Q: What does ωB97M-V//r2SCAN+rVV10 give for the reaction Y* + 3 F* + PMe3(g) → Y vacancy + YF3(PMe3)(g) at a top Y atom (originally bonded to 3 O and 3 F) on fluorinated bixbyite Y2O3(111), with 3.1 F per nm² (1.94 nm² cell) (remark: not checked against measurements)?
A: The overall reaction energy per removed atom is 7.84 eV.

Task: estimate the r2SCAN+rVV10 result for the reaction Fe* + 3 F* + SiCl4(g) → Fe vacancy + FeF2Cl(g) + SiFCl3(g) at a top Fe atom (originally bonded to 5 F) on fivefold site on the (01-12) surface of FeF3 (simulation cell with a 1.33 nm² cross-section parallel to the surface) (remark: this method missed its lab check on which materials etch).
Answer: overall reaction energy per removed atom 4.05 eV

Task: estimate the ωB97M-V//r2SCAN+rVV10 result for the reaction Zr* + 4 F* + 2 H2O(g) → Zr vacancy + ZrF2(OH)2(g) + 2 HF(g) at a top Zr atom (originally bonded to 6 F; already out on the surface, 6.4 Å from its lattice site) on fluorinated monoclinic ZrO2(-111), with 18.0 F per nm² (in a rebuilt form of the surface, 1.33 nm² cell) (remark: r2SCAN+rVV10 missed its lab check on which materials etch; the surface has many rebuilt forms, and lower ones may exist; the surface is metastable, as it has a lower form).
Answer: overall reaction energy per removed atom 3.54 eV

Task: estimate the rev-vdW-DF2//r2SCAN+rVV10 result for the etch reaction CoF2(s) + 2 HCl(g) → CoCl2(g) + 2 HF(g) of bulk CoF2 in P42/mnm (remark: only r2SCAN+rVV10 has a lab check's verdict).
Answer: overall reaction energy per removed atom 1.42 eV